Crystal & System & Theory & Remark & Result \\
\hline
Ti(HBr)NBr* formation from Ti(NH)Br2* on N/Ti-terminated TiN(100) & - & optB88-vdW//rev-vdW-DF2 & the same calculation in rev-vdW-DF2 missed its lab check & E_TS − E_IS, with the adsorbed reactant as initial state 2.96 eV \\
a-Al2O3 slab with 7.2 surface OH per nm² & H2 adsorbed on a full inhibitor layer of hexamethyldisilazane (bound by SiMe3(NHSiMe3) + H* → SiC3H9* + SiC3H11N; 2.7 per nm²), 1.11 nm² supercell & transition-state theory on optB88-vdW//r2SCAN+rVV10 & r2SCAN+rVV10 missed its lab check on layers' densities and losses; one patch of a glass that a learned potential made; the slab has a lower form & log10(k_des/s⁻¹) for molecular desorption at 350 °C 13.1; log10(k_des/s⁻¹) for molecular desorption at 450 °C 13.1 \\
4H-SiC & Sn_Si, 4H, Si(h) site, neutral defect, directionally averaged & HSE06 (partly with r2SCAN force constants) + T-matrix and Boltzmann transport & the same calculation in r2SCAN missed its lab check; from a small supercell, whose images affect the defect strongly & critical defect concentration for a 10% drop in κ_L at 300 K 1.2e+18 per cm³; critical defect concentration for a 50% drop in κ_L at 300 K 4.1e+19 per cm³ \\
amorphous In-Zn oxide (In:Zn = 1:1) & O atom (neighbours In at 2.15 Å (which has 5 O), In at 2.21 Å (6 O), In at 2.26 Å (6 O), In at 2.45 Å (5 O)), defect-free, quenched sample 2, 1 eV broadening, energy scale calibrated to ZnO's measured peak & r2SCAN with half a core hole & such values missed their lab check; a learned potential made the glass & photon energy at which the O K-edge absorption cross section first reaches 0.25 Mb 530.95 eV; intensity-weighted mean energy of the O K-edge absorption (528–548 eV) 537.88 eV; O K-edge NEXAFS peak position (1st of 2) 533.1 eV; energy of the 2nd of 2 peaks in the O K-edge XANES 537.5 eV \\
elementary step SiIN(C(CH3)(NCH3))(CH3)* → SiN(C(CH3)(NCH3))(CH3)* + I* on the nickel-terminated (100) surface of δ-Ni2Si (lattice parameters b < a < c) & - & optB88-vdW//rev-vdW-DF2 & not checked against measurements; an adsorbate has partly split; the surface itself rearranges & surface reaction energy ΔE, each adsorbate in its own cell -0.54 eV \\
a-ZrO2 on a-Al2O3 & O atom (bonded to 2 Al at 1.82 to 1.84 Å and 1 Zr at 2.12 Å; 0.6 Å into the amorphous ZrO2 from the interface) in a stack & HSE06 ΔSCF & atoms' shifts narrowly missed their lab check; one small model of the interface & ΔBE(O 1s) vs. the amorphous ZrO2 interior mean 0.29 eV \\
diamond (C) & Fe_i migration, path: the lowest for long-range travel, charge 0 & PBEsol & - & barrier height for migration 1.40 eV \\
a-InGaZnO (In:Ga:Zn = 5:1:3) & O atom (neighbours Ga at 1.95 Å (which has 4 O), In at 2.10 Å (6 O), In at 2.12 Å (6 O); 3.27 Å from the defect) at an O vacancy (charge 0; the missing O was bonded to 1 Ga and 2 Zn; nearest metals Ga at 1.6 Å, Zn at 1.7 Å, Zn at 1.7 Å, Zn at 3.0 Å and Zn at 3.2 Å) & r2SCAN with a full core hole & such values missed their lab check; a learned potential made the glass & shift in the O K-edge absorption threshold with respect to the same atom without the defect -0.24 eV; change in oxygen K-edge X-ray absorption centroid energy from that of the same atom without the defect 0.10 eV \\
free-standing (112) slab of tetragonal (P42/nmc) ZrO2 with 8 cation layers & hkl in the 3.6 × 3.6 × 5.2 Å cell setting, 5 H2O/37 Å² adsorbed on each face & r2SCAN+rVV10 & not checked against measurements; it may have no barrier to the lower form; only metastable & average bond length of surface OH bridging 3 metal atoms 2.35 Å; Bader group charge averaged over surface OH species with 3-fold cation coordination -0.70 e; mean Bader charge on H2O at the surface with no bonds to cations -0.01 e; mean surface M–(μ_1-H2O) distance 2.45 Å; mean net Bader charge of H2O attached to 1 cation at the surface -0.02 e \\
reaction Ru(cyclo[C(CHCH3)CHCHCHCH])(EtCp)* → Ru(EtCp)* + cyclo[C(CHCH3)CHCHCHCH]* on Ru(0001) & - & harmonic transition-state theory on RPBE//rev-vdW-DF2 & - & log10 of the forward rate constant in s⁻¹ at 200 °C 11.3; log10 of the forward rate constant in s⁻¹ at 300 °C 11.6; log10 of the forward rate constant in s⁻¹ at 400 °C 11.9; log10 of the backward rate constant in site⁻¹ s⁻¹ at 300 °C and unit coverages 1.1 \\
c-Si & nearest-neighbor In_Si–Sn_Si pair, charge 0, spin 1/2, about C3v symmetry, nucleus: Si with 4 Si at 2.35 to 2.36 Å, 3.76 Å from the atom with the most spin, mean of 3 alike & DD-PBE0 on HSE06 geometries & the isotropic part lacks core polarization & Si-29 contact hyperfine constant -9.06 MHz; axial spin-dipolar term b of the ²⁹Si A-tensor (A∥ = a_iso + 2b) -4.12 MHz \\
SiCl on Si-precovered Mo(110) (16.9 Si/nm²) & surface cell area 1.12 nm² & r2SCAN+rVV10//rev-vdW-DF2 & the same calculation in rev-vdW-DF2 missed its lab check on clean surfaces; the surface itself rearranges & formation energy taking SiH4(g), HCl(g) and H2(g) as reference states -0.97 eV \\